Computed values

NbAl3 (I4/mmm), dissolved Ni, rich limits set by the pure elements or spontaneous vacancies, ignoring other compounds by PBEsol on r²SCAN geometries (remark: the same calculation in r2SCAN missed its lab check) => equilibrium activation energy for diffusion by the Al vacancy mechanism, relative to its most stable site (Nb-rich limit) 3.74 eV, equilibrium activation energy Q for diffusion via Al vacancies in the Al-rich limit, measured from its lowest-energy site 5.04 eV
Ni2Al3 (P-3m1), Os solute, element-rich limits at μ_i = μ_i(pure element) or where a vacancy formation energy reaches zero, other compounds neglected by RPBE on r²SCAN geometries (remark: the same calculation in r2SCAN missed its lab check; this route is in doubt) => equilibrium activation energy for diffusion by the Al vacancy mechanism, relative to its most stable site (Ni-rich limit) 3.22 eV, equilibrium activation energy Q for diffusion via Al vacancies in the Al-rich limit, measured from its lowest-energy site 6.70 eV
ScAl (Pm-3m), Fe solute, element-rich limits at μ_i = μ_i(pure element) or where a vacancy formation energy reaches zero, other compounds neglected by optB86b-vdW on r²SCAN geometries (remark: the same calculation in r2SCAN missed its lab check; this route is in doubt) => equilibrium activation energy for diffusion by the Al vacancy mechanism, relative to its most stable site (Sc-rich limit) 3.00 eV, equilibrium activation energy Q for diffusion via Al vacancies in the Al-rich limit, measured from its lowest-energy site 4.03 eV